Simulation summary

With HSE06 hybrid DFT, we obtain for Pt on Ga's site in wurtzite GaN (P63mc) (charge +1, spin 1, about Cs symmetry, nucleus: Ga with 4 N at 1.93 to 1.96 Å, 3.18 Å from the atom with the most spin, mean of 2 alike) (remark: the ground state is unsure; the isotropic part lacks core polarization) a principal value of A(⁶⁹Ga) closest to zero of -2.76 MHz, a gallium-69 hyperfine parameter along the principal axis of second-strongest coupling of -4.81 MHz and a ⁶⁹Ga A-tensor eigenvalue of largest magnitude of -6.99 MHz.

With HSE06 hybrid DFT, we obtain for the (Cl_O–Ca_Ga) defect complex in beta-gallia (C2/m) (charge +1, spin 1/2, on the O site with 3 Ga at a mean 1.91 Å and the Ga site with 6 O at a mean 2.00 Å, about C1 symmetry, nucleus: Ga with 4 O at 1.81 to 1.91 Å, 1.91 Å from the atom with the most spin) (remark: the isotropic part lacks core polarization) a principal value of A(⁶⁹Ga) closest to zero of -76.0 MHz, a gallium-69 hyperfine parameter along the principal axis of second-strongest coupling of -81.3 MHz and a ⁶⁹Ga A-tensor eigenvalue of largest magnitude of -83.8 MHz.